- CoAg3Cu2 [C2/m], (100) surface, 12.3 Å film: r²SCAN+rVV10 work function 4.34 eV
- GaAl5N3As3 [P1, triclinic], neutral N vacancy (site 1 of 3), 24-atom cell, from the pure elements: r2SCAN meta-GGA formation energy 2.88 eV
- Hg2NCl [P6_3/mmc, hexagonal]: HSE06 hybrid DFT formation energy 0.10 eV per atom
- K2Cd2F2BrCl3 [Pm, monoclinic]: DFT (PBEsol) (remark: doubtful) hole mass (harmonic mean over directions) 1.248 m_e